{"compound": "Br⁻ formation from gaseous PtBr2(CO) by electron-induced ion-pair dissociation, leaving PtBr(CO)⁺", "method": "ωB97M-V//ωB97X-D3(BJ)", "remark": "not checked against measurements", "reaction threshold energy from thermochemistry at 0 K [eV]": 8.37}
{"compound": "an O dangling bond (backed by two Hf) near the interface of amorphous HfO2 on monolayer WS2", "system": "1.2 Å into the amorphous HfO2 from interface 1", "method": "HSE06+D3(BJ)", "remark": "one site in one model", "spin-only total magnetic moment of the supercell, charge state 0 [Bohr magnetons]": 1, "shortest bond distance from the O atom, to a neighbouring Hf, charge state 0 [angstrom]": 2.076, "IAO charge of the O atom, charge state 0 [e]": -0.52, "maximum on-site spin moment from Hirshfeld partitioning, on O, charge state 0 [Bohr magnetons]": 0.71}